Q: What does r²SCAN give for Mn2TaAl [P4/mmm]?
A: The interband ε<sub>2</sub> at 0.5 eV is 36, the interband ε<sub>2</sub> at 0.75 eV is 35, the interband ε<sub>2</sub> at 1 eV is 35, the interband ε<sub>2</sub> at 1.25 eV is 27, the interband ε<sub>2</sub> at 1.5 eV is 22 and the interband ε<sub>2</sub> at 2 eV is 18.